amorphous InGaZnO4 of low density (5.53 g/cm³), Ga atom (bonded to 4 O; to 5 O without the defect; 3.81 Å from the defect) at an O vacancy holding one H (charge -1; as H on metal; the missing O was bonded to 1 In and 2 Ga; nearest metals Ga at 1.6 Å, In at 2.3 Å, Ga at 2.6 Å, Zn at 3.5 Å and Ga at 3.5 Å) by LAK on r2SCAN geometries (remark: such values missed their lab check; a learned potential made the glass; metals trap two of the electrons, and in HSE06 such forms are almost never as stable as charge +1; includes a lasting rearrangement of the glass) -> ⁷¹Ga quadrupolar coupling constant C_Q -16.8 MHz